Simulation summary

According to HISS, an interstitial nitrogen atom neighboring an interstitial hydrogen atom in monoclinic hafnium oxide (total spin moment of 0 μB in the +2 charge state and 1 μB in the +1 charge state, with a metastable structure in the +2 charge state) (remark: one charge is never the lowest (negative U); from an extrapolated curve; such values missed their lab check) has a Franck–Condon shift dFC in charge state +1, from the geometry of charge state +2 of 5.69 eV.
At the HISS level, a phosphorus-for-nitrogen substitution in β-silicon nitride (P63/m) (on N bonded to 3 Si at 1.73 Å on average, magnetization 1 μB per cell at charge +1 and 0 μB per cell at charge 0, not the lowest-energy form at charge 0) (remark: one charge is never the lowest (negative U); such values missed their lab check) shows a Franck–Condon shift dFC in charge state +1, from the geometry of charge state 0 of 0.79 eV, a SHR in charge state +1, from the geometry of charge state 0 of 10, an effective phonon energy at charge +1, +1/0 configuration coordinate of 67 meV, a Franck–Condon shift dFC in charge state 0, from the geometry of charge state +1 of 0.84 eV, a SHR in charge state 0, from the geometry of charge state +1 of 11 and an effective phonon energy at charge 0, +1/0 configuration coordinate of 70 meV.